DFT results

[HSE06 on r²SCAN geometries] a-In-Zn-O (cation ratio In:Zn = 5:1), In atom (with a share of the trapped electrons; neighbours O at 2.14, 2.22, 2.27, 2.30 and 2.43 Å; nearest metal Zn at 2.68 Å; 1.85 Å from the defect) at an O vacancy (charge 0; the missing O was bonded to 1 In and 2 Zn; nearest metals Zn at 1.6 Å, Zn at 1.6 Å, In at 1.8 Å, In at 3.1 Å and In at 3.6 Å) (remark: such values missed their lab check, which had only other elements; a learned potential made the glass): quadrupole coupling C_Q of ¹¹⁵In = -272 MHz, field-gradient asymmetry η = 0.26